Simulation summary

pristine TiN(100), reaction [C2H5S]* + Ru(tmm)(CO)3 → [C2H5S]Ru(tmm)(CO)2* + CO (Ru(tmm)(CO)3 = tricarbonyl(trimethylenemethane)ruthenium) at a full inhibitor layer of diethyl sulfide (bound by Et2S → C2H5S* + C2H5*; 2.2 per nm²), 1.78 nm² supercell by optB88-vdW//r2SCAN+rVV10 (remark: not checked against measurements; a higher saddle may lie on the way; an unconfirmed saddle) → transition-state energy relative to the separated reactants 0.66 eV, reaction barrier from the adsorbed state 1.71 eV